Calculated properties

According to r2SCAN+rVV10, the (010) Mg3SSe2 surface (Cc, No. 9) (thickness t = 18.6 Å) (remark: doubtful: it includes the strain energy of another functional's geometry) has a surface energy σ of 0.7 J/m². At the r2SCAN+rVV10 level, the (100) surface of ZrPd2Cu (I4/mmm) (5.9 Å film) shows a surface energy σ of 2.4 J/m². At the PBEsol level, the (100) ZrCuGeAs surface (P4/nmm, No. 129) (thickness t = 7.4 Å) shows a surface energy σ of 1.6 J/m². According to HSE06, the (001) surface plane of lanthanum zirconium telluride LaZrTe3 (C2/m, No. 12) (thickness t = 9.4 Å) (remark: doubtful: it includes the strain energy of another functional's geometry) has a surface energy σ of 0.2 J/m². At the PET-OMAD-S (machine-learned potential) level, the (0001) surface plane of Ta-W compound Ta5W2 (R-3m, No. 166) (thickness t = 6.5 Å) shows a surface energy σ of 3.3 J/m². At the HISS level, the (010) surface of MoSi3C4 (Cm) (7.7 Å film) (remark: doubtful: it includes the strain energy of another functional's geometry) shows a surface energy σ of 2.4 J/m². At the LDA level, the (001) surface plane of chromium tin sulfide Cr4SnS8 (F-43m, No. 216) (thickness t = 5.0 Å) (remark: doubtful: it includes the strain energy of another functional's geometry) shows a surface energy σ of 0.6 J/m². At the r2SCAN+SOC level, the (100) surface plane of Y-Pt-Cu compound YPt2Cu (I4/mmm, No. 139) (thickness t = 10.2 Å) shows a surface energy σ of 1.6 J/m². According to MACE-MPA-0 (machine-learned potential), the (001) surface plane of barium nickel antimonide BaNiSb (P213, No. 198) (thickness t = 13.6 Å) has a surface energy σ of 0.6 J/m². At the PBEsol level, the (001) surface plane of barium selenide BaSe3 (Cmcm, No. 63) (thickness t = 14.6 Å) shows a surface energy σ of 0.2 J/m². According to r2SCAN, the (010) surface plane of Mg-In compound MgIn2 (Cm, No. 8) (thickness t = 6.7 Å) has a surface energy σ of 0.5 J/m². At the PBEsol level, the (100) surface of BaPd2P4 (I4/mmm) (13.6 Å film) shows a surface energy σ of 0.7 J/m².